Calculated properties

O_i near the SiO2/Si0.75Ge0.25(001) interface, Si0.75Ge0.25 strained to Si, d = 3.7 Å into a-SiO2 (interface 2), coordination 1 O + 1 Si for charge 0 and 2 Si for charge -2 by HSE06 hybrid DFT (remark: one site in one model; its depth differs with its charge; this method missed its lab check) => Fermi contact coupling of 17O at the atom carrying the most spin, charge state -1 -48.6 MHz
oxygen interstitial near the heterointerface of an amorphous La2O3 film on amorphous SiO2, at a depth of 3.3 Å in amorphous La2O3 from interface 1, bonded to 3 La + 1 O for q = 0 and to 4 La for q = -2 by HSE06 hybrid DFT (remark: one site in one model; the defect moves or rebonds away from this site; this method missed its lab check) => Fermi contact coupling of 17O at the atom carrying the most spin, charge state -1 -46.3 MHz
Ga_Hf near the a-HfO2/a-InGa3Zn2O8 interface, interface 1, depth 6.1 Å into a-HfO2, 7 oxygen neighbors by HSE06 hybrid DFT (remark: one site in one model; this method missed its lab check) => Fermi contact coupling of 17O at the atom carrying the most spin, charge state +2 -51.6 MHz
interstitial O near the interface of amorphous Al2O3 on amorphous InGa3Zn2O8, 6.9 Å into the amorphous InGa3Zn2O8 from interface 2, bonded to 2 O at charge +2, bonded to 1 Ga + 2 In at charge -2 by HSE06 hybrid DFT (remark: one site in one model; the defect moves or rebonds away from this site; its depth differs with its charge; this method missed its lab check) => Fermi contact coupling of 17O at the atom carrying the most spin, charge state -1 -56.4 MHz